DFT (r2SCAN) predicts that an O atom (bonded to 3 Ga; 3.74 Å from the defect) at an O vacancy with two H 2.7 and 4.2 Å away (charge +2; as one H on metal and a hydroxyl; the missing O was bonded to 3 Ga; the metals nearest to the vacant site are Ga at 2.0 Å, Ga at 2.1 Å, Ga at 2.4 Å, Ga at 2.8 Å and Ga at 3.4 Å) in non-crystalline Ga-Zn oxide of metal composition Ga:Zn = 5:1 (remark: such values missed their lab check; a learned potential made the glass) has a ¹⁷O QCC (C_Q) of 6.41 MHz and a quadrupolar asymmetry parameter ηQ of 0.09.
HSE06 + one-dimensional multiphonon theory predicts that a vacancy–hafnium defect pair (V_Ga–Hf_In) in InGaZnO4 (IGZO) [P2/m] (with its cations ordered, on the In site with 6 O neighbours at a mean 2.19 Å, net spin 1 μB at charge -1 and 0 μB at charge -2) (remark: the carrier changes its orbital on the way; from an extrapolated curve; near or past the s-wave limit, so it only shows fast capture; such values missed their lab check badly, and real capture can be far faster) has a direct nonradiative multiphonon hole capture cross section at T = 300 K, initial charge state -2 of 4.8e-14 cm², a direct nonradiative multiphonon hole capture cross section at T = 150 K, initial charge state -2 of 6.9e-14 cm², a direct nonradiative multiphonon hole capture cross section at T = 450 K, initial charge state -2 of 4e-14 cm², a hole trapping coefficient at 300 K via direct multiphonon emission, trap charge state -2 prior to capture of 3.9e-07 cm³/s and a thermal activation energy of σp near 300 K, hole capture by the defect in charge state -2 of -0.01 eV.
DFT (r2SCAN) gives an In atom (bonded to 6 O at 2.07 to 2.36 Å) in non-crystalline In-Zn oxide of metal composition In:Zn = 5:1 (defect-free, quenched sample 4) (remark: such values missed their lab check, which had only other elements; a learned potential made the glass) a ¹¹⁵In nuclear quadrupole coupling constant (C_Q) of -235 MHz and a quadrupolar asymmetry parameter ηQ of 0.83.
DFT (r2SCAN) predicts that an ordinary near-interface O atom in the HfO2/Si(001) system (1.2 Å into the amorphous HfO2 from interface 2, the lower (001) face of Si against HfO2, total charge +1, reaction: H in a bond of the channel → H on the interface's O) (remark: one path at one site in one model; not checked against measurements) has a back-reaction barrier, Eb,rev of 1.76 eV.
optB88-vdW//rev-vdW-DF2 gives the surface reaction Si3H8* → SiH3SiHSiH3* + H* on silicon-terminated NiSi2(111) precovered with 5.2 CH2CHCH2/nm² (1.15 nm² cell) (remark: not checked against measurements; the surface itself rearranges; the layer has a lower arrangement that the search missed; the search may have missed a lower arrangement of the layer) a reaction energy at infinite separation of the adsorbed species of 0.42 eV.
optB88-vdW//rev-vdW-DF2 predicts that the dissociation of adsorbed SiBr3Cl to adsorbed SiBr3 and Cl on Sc/Si-terminated ScSi(010) (unit cell with c < a < b) (remark: not checked against measurements) has a reaction energy at infinite separation of the adsorbed species of -1.27 eV.
r2SCAN ΔSCF predicts that a titanium–calcium defect pair (Ti_Al–Ca_Al) in wurtzite aluminum nitride [P63mc] (charge 0, atom: Ti with 4 N at 1.85 to 1.96 Å, part of the defect) (remark: such values missed their lab check, which had only other elements) has a ΔEB(Ti 2p) relative to Ti_Al (q = +1) of -0.77 eV, an initial-state contribution to the Ti 2p core-level shift relative to substitutional Ti on the Al site in charge state +1 of -0.79 eV and a final-state contribution to the Ti 2p core-level shift relative to Ti on the Al site in charge state +1 of 0.02 eV.
r2SCAN+rVV10 gives a bilayer of SnSSe (S-Sn-Se from the bottom) on PtSe2 midway between AbC AbC and AbC BcA stacking (sites lettered from the bottom, anions in capitals, strained to a common lattice) (remark: not checked against measurements) a total energy relative to the AbC AbC-stacked bilayer of 20.53 meV per unit cell, a van der Waals gap (distance between facing atomic planes) of 3.143 Å and a dipole potential step (upper vacuum relative to lower vacuum) of 322.0 mV.